DFT results

1. clean CoSi2(111) surface with Si–Co–Si trilayer termination, Cl atom (bonded to Mo) of intact adsorbed MoCl5, at a coverage of 0.91/nm²: r2SCAN ΔSCF on r2SCAN+rVV10 geometries (remark: not checked against measurements; at best metastable, as a reacted form is lower) initial-state part of the Cl 2p3/2 shift (relative to Cl bonded to H in gaseous HCl, after adding the adsorbate-free surface's work function) -0.96 eV
2. OH-terminated m-HfO2(001) (7.6 bridging OH nm⁻²), Cl atom (bonded to Cl, and to Hf of the surface; accepting an H bond from O) of intact adsorbed Cl2, at a coverage of 0.95/nm²: r2SCAN ΔSCF on r2SCAN+rVV10 geometries (remark: not checked against measurements) initial-state part of the Cl 2p3/2 shift (relative to Cl bonded to Cl in gaseous Cl2) 0.29 eV
3. bare NiAl(110), Cl atom (bonded to Ta) of intact adsorbed TaCl5, coverage 1.08 per nm²: r2SCAN ΔSCF on r2SCAN+rVV10 geometries (remark: not checked against measurements) initial-state part of the Cl 2p3/2 shift (relative to Cl bonded to Ta in gaseous TaCl5, a mean over 5 such atoms, after adding the adsorbate-free surface's work function) -1.35 eV
4. adsorbate-free Si(111) (2×2) surface with adatoms and rest atoms, Cl atom (in BCl2; bonded to B; one of 2 alike) of reacted BCl3 (split into BCl2 (on Si) and Cl (on Si)), at a coverage of 0.65/nm²: r2SCAN ΔSCF on r2SCAN+rVV10 geometries (remark: not checked against measurements; the real surface's full reconstruction is left out; other products may be lower) initial-state part of the Cl 2p3/2 shift (relative to Cl bonded to B in gaseous BCl3) -0.15 eV
5. clean Cu2O(111), Cl atom (in Cl3Si; bonded to Si, and to Cu of the surface) of reacted SiCl4 (split into Cl3Si (on Cu and O) and Cl (on Cu)), at a coverage of 0.81/nm²: r2SCAN ΔSCF on r2SCAN+rVV10 geometries (remark: not checked against measurements; another termination may be more stable; the surface is metastable, as it has a lower form; includes a rearrangement of the slab; other products may be lower) initial-state part of the Cl 2p3/2 shift (relative to Cl bonded to Si in gaseous SiCl4) 1.18 eV
6. bare bixbyite In2O3(111), Cl atom (bonded to O of the surface) of reacted Cl2 (split into Cl (on O) and Cl (on In)), coverage 0.56 per nm²: r2SCAN ΔSCF on r2SCAN+rVV10 geometries (remark: not checked against measurements; other products may be lower) initial-state part of the Cl 2p3/2 shift (relative to Cl bonded to Cl in gaseous Cl2) -0.46 eV